Q: What does optB88-vdW give for HfPtTe4 (P2/m) (at 2 GPa)?
A: The density of states N(E) averaged over approximately EF ± 0.2 eV is 0.391 states/eV per atom.

Q: What does DFT-LDA give for HfSi7C8 (P3m1) (on the lattice of GeSi7C8)?
A: The lowest q = 0 optical phonon frequency ν_opt (minus sign if imaginary) is -52.69 cm^-1, the average high-frequency dielectric constant is 8.673 and the zero-frequency electronic refractive index (directional average) is 2.945.

Q: What does DFT-LDA give for K₂BaSnO₄ (C2/m, no. 12)?
A: The calculated direct gap Eg,dir is 1.651 eV.

Task: estimate the DFT (PBE) result for Ba2In2O5 (Pmm2).
Answer: heat of formation -2.08 eV/atom